Simulation summary

crystal, space group, functional, result
orthorhombic mercury beryllium selenide (Hg2Be3Se3), #25, r2SCAN+rVV10, density 6.76 g/cm³; cohesive energy 3.29 eV/atom; states at Fermi level 0.05 per eV per atom
cubic nickel iron oxide (Ni2FeO4), #227, r²SCAN, shear modulus 60 GPa; Young's modulus 163 GPa